## cubic Cl6 Li2 Pt1 in Fm-3m
LDA results
energy of formation: -1.12 eV per atom

## tetragonal Al4 Cu1 Ni2 Pt1 in P4mm
r²SCAN results
energy of formation: -0.65 eV per atom

## hexagonal B2 Cu3 Y1 in P6/mmm
LDA results
remark: doubtful: it includes the strain energy of another functional's geometry
energy of formation: 0.01 eV per atom

## CsLi3Ta4O12 in Im-3
MACE-MPA-0 (machine-learned potential) results
energy of formation: -2.71 eV per atom